Simulation summary

compound & system & method & remark & result \\
\hline
low-density amorphous InGaZnO4 (5.24 g/cm³) & O atom (bonded to 2 In, 1 Ga and 1 Zn; 2.78 Å from the defect) at an O vacancy (charge +2; the missing O was bonded to 2 In and 2 Zn; nearest metals Zn at 2.3 Å, Zn at 3.1 Å, In at 3.1 Å and In at 3.2 Å) & DFT (r2SCAN) & not checked against measurements; a learned potential made the glass; without the cell's charged background, about 0.2 eV higher per unit of positive charge; with the core hole its sign may differ & initial-state O 1s core-level binding energy shift relative to the O average in the defect-free film 1.14 eV; O 1s binding energy shift in the initial-state approximation, relative to the same atom without the defect -0.01 eV \\
wet-etch step in which aqueous HF2⁻ cleaves the Ge-H bond of the Ge cluster model GeH2(GeH3)-H & 3 additional explicit water molecules, 1 M etchant, direct pathway without adduct formation & PBE0-D3(BJ)/SMD//B3LYP-D4 & this method missed its lab check; the change with temperature is unreliable; ωB97M-V's barriers for Ge and SiGe are far above those from measured etch rates & log10 of the pseudo-first-order Eyring rate constant per bond in s⁻¹ at 80 °C and 1 mol/L etchant -7.8 \\
Sc-substituted GaN in the zinc blende structure, with a Sc cation site fraction of 50% & zero stress, one Ga24Sc24N48 special quasirandom structure (SQS) & DFT (PBEsol) & not checked against measurements & relative energy with respect to the wurtzite phase 32.2 meV per formula unit \\
c-Si & monovacancy, spin magnetic moments of 1 and 0 μB in charge states -1 and -2, respectively & hybrid DFT (HSE06) & the spin is unsure; other motions may carry the capture; the carrier moves to other atoms on the way, and a lower barrier may exist; one vibration describes it poorly; such barriers missed their lab check, and real ones can be far lower & ΔEb for h⁺ capture (Marcus), initial charge state -2 0.34 eV \\
Sc in place of Al paired with Sc in place of Al at the 180° domain wall on (10-10) in wurtzite AlN & the zigzag inversion boundary IDB*, charge 0, defect at (0.333, 0.667, 0) and (-0.667, -0.333, 0) of the non-polar parent's cell, one defect per 185 Å² of wall, wall moving held flat & LDA on r²SCAN+rVV10 geometries & not checked against measurements & largest overall uphill energy for the domain wall to get past the defect, easier of the two directions 5.880 eV; overall activation energy for the domain wall to cross the defect, harder direction 5.883 eV; domain-wall propagation barrier in the absence of the defect, at equal wall area 5.791 eV \\
Nb(110) with 7.3 F per nm² on its terrace & etch step *NbF2 + *F → NbF3(g) (the Nb is an adatom, and takes F from the terrace), 1.23 nm² cell & r²SCAN+rVV10 & not checked against measurements; a structure isn't fully relaxed & energy of reaction forming the adsorbed product, lowest-energy structure found 0.42 eV \\
amorphous 3:1:1 indium-gallium-zinc oxide & In atom (bonded to 5 O; 3.98 Å from the defect) at interstitial H (charge -1; as a hydroxyl; nearest metals In at 2.4 Å, In at 2.5 Å, In at 2.9 Å, Ga at 2.9 Å and Ga at 3.3 Å) & DFT (r2SCAN) & such values missed their lab check, which had only other elements; a learned potential made the glass; metals trap two of the electrons, and in HSE06 such forms are almost never as stable as charge +1 & ¹¹⁵In quadrupolar coupling constant C_Q -77 MHz; electric field gradient asymmetry parameter 0.39 \\
4H-SiC & Fe at the Si position, 4H polytype, charge +2, spin 1, on the hexagonal site of Si, about C3v symmetry, nucleus: Fe with 4 C at 1.91 Å, part of the defect and with the most spin & PBEsol on HSE06 geometries & transition-metal guests' couplings missed their lab check; may be spin-contaminated; the orbital term is left out, and may be large & isotropic ⁵⁷Fe hyperfine coupling constant A_iso -8.84 MHz; b(⁵⁷Fe) in A∥ = a + 2b -0.10 MHz \\
[Co(NH3)3(H2O)3]³⁺ in aqueous solution & octahedral, spin multiplicity 1 & ωB97M-V/SMD//B3LYP-D4 with no outer waters & a species may have a lower form & Co partial atomic charge (IAO) 1.39 e; mean charge on an ammine (NH3) ligand from intrinsic atomic orbital analysis 0.35 e; ⟨q_IAO⟩ of the H₂O ligands 0.19 e; IAO charge on the most positive H 0.451 e \\
gaseous α-terpinene & name: 1-isopropyl-4-methyl-1,3-cyclohexadiene & binary-encounter-Bethe (BEB) theory on Hartree-Fock orbitals with an ωB97M-V threshold & not checked against measurements & electron ionization (EI) cross-section peak energy 74 eV \\
splitting of CoH(PF2)(PF3)2* into CoH(PF3)2* + PF2* on the mixed aluminum/cobalt-terminated CoAl(110) surface & - & harmonic transition-state theory on RPBE//rev-vdW-DF2 & the program warned about an electronic state & log10 of the forward rate constant in s⁻¹ at 200 °C 7.3; log10 of the forward rate constant in s⁻¹ at 300 °C 8.3; log10 of the forward rate constant in s⁻¹ at 400 °C 9.0; base-10 logarithm of the per-site reverse rate constant in s⁻¹ at 300 °C and unit coverages 6.5 \\
Ba-doped SrTiO3 perovskite (4 Ba replacing Sr per 8 f.u.) & one quasi-random cell, (001) film clamped to the lattice of SrMoO3, space group Cc & DFT (PBEsol) & not checked against measurements; for one orientation of the dopants & elastic strain energy relative to the stress-free state 0.6 meV per formula unit; ½(σ11 + σ22) in the film plane (positive when tensile) 0.4 GPa; biaxial strain (positive = tensile) 0.26 % \\